1. SnSSe on ZrSe2 with the S plane at the interface (S-Sn-Se upward), sliding from AbC AcB to AbC BaC stacking, sites labeled bottom to top, uppercase for anions and lowercase for cations, strained to the same lattice parameter: r²SCAN+rVV10 (remark: not checked against measurements) a 3.763 Å, biaxial lattice strain on ZrSe2 -0.76 %, biaxial strain in the SnSSe layer (S-Sn-Se from the bottom) 0.70 %, magnitude of ΔV across a lone SnSSe layer on this lattice 0.301 V, change in the electrostatic potential discontinuity, top-side minus bottom-side vacuum -112.2 mV, switchable 2D polarization (half the absolute change in out-of-plane dipole moment per unit area) 0.497 pC/m
2. polar orthorhombic zirconium dioxide, Na substitutional on Zr: DD-RSH-CAM (+1/−1) charge transition level above the VBM 1.98 eV, (+1/−1) charge transition level below the CBM 4.50 eV
3. S-vacancy–2H complex near the interface of an amorphous HfO2 overlayer on monolayer MoS2, defect depth 1.5 Å from interface 1, host monolayer MoS2: HSE06+D3(BJ) (remark: one site in one model; its depth differs with its charge; this method missed its lab check) A_iso(95Mo) of the atom with the highest spin population, q = 0 28.7 MHz
4. zinc-blende ZnS(110) with as many H2S as top-layer Zn, one in three dissociated to SH and H, surface Zn atom (bonded to 3 S, and to Cl of the adsorbate; 2.0 Å below the adsorbate-free surface's top heavy atom) beside reacted HCl (split into Cl (on Zn) and H (on S)), areal coverage of 0.82 per square nanometer: r²SCAN+rVV10 (remark: the surface is metastable, as it has a lower form; other products may be lower) shortest Zn–S bond length 2.30 Å, longest Zn–S bond 2.37 Å, r(Zn_surf–Cl_ads) 2.31 Å
5. bixbyite yttria, F substitutional on O paired with a Zr substitutional on Y, charge +1, spin 1/2, on the Y site with 6 O at a mean 2.28 Å, about C1 symmetry, nucleus: O with 4 Y at 2.24 to 2.31 Å, 4.19 Å from the atom with the most spin: DD-PBE0 on HSE06 geometries a_iso(¹⁷O) -9.01 MHz, electron–nuclear dipolar coupling constant T for ¹⁷O (A∥ = A_iso + 2T) -2.87 MHz, ¹⁷O quadrupole coupling constant -0.79 MHz, spin-up minus spin-down electron count in the atom's Voronoi cell 0.046 electrons
6. free pair of neutral lutetium and rhenium atoms, CM-frame energies, classical scattering off the repulsive wall of the lowest electronic state found: scalar-relativistic PBE0 (remark: not checked against measurements) momentum transfer cross-section σ_mt at a collision energy of 100 eV 4.94 Å², momentum transfer cross-section σ_mt at a collision energy of 300 eV 3.39 Å², momentum transfer cross-section σ_mt at a collision energy of 1000 eV 2.08 Å², momentum transfer cross-section σ_mt at a collision energy of 3000 eV 1.25 Å²
7. gas-phase oxidative addition WCp2 + H2S → WHCp2(SH): PW6B95-D3(BJ)//ωB97X-D3(BJ) (remark: the same calculation in ωB97M-V missed its lab check on transition metals' reaction enthalpies; strong spin-orbit coupling is left out) molar reaction enthalpy Δ_rH at T = 298 K -201.3 kJ mol⁻¹
8. isolated slab with 6 metal-atom layers built from bulk antipolar Pbca HfO2 in the (100) orientation, indices for (a, b, c) = (10.0, 5.2, 5.0) Å, 2 HCl(ads) per 26 Å² on each side: LDA on r²SCAN+rVV10 geometries (remark: not checked against measurements; the bare film is only metastable) ΔE_ads per HCl vs. the bare slab (exothermic if negative) -2.191 eV